With r²SCAN+rVV10, we obtain for rhombohedral TaHgBa2O6 (R-3, rhombohedral) a magnetic moment of 0.00 μB per atom.
Calculations on Au5CdSi (Cm) with r²SCAN yield a magnetic moment of 0.00 μB per atom.